Simulation summary

At the r2SCAN level, tetragonal CaFeC [P4/nmm, #129] shows an atomic volume of 16 Å³/atom.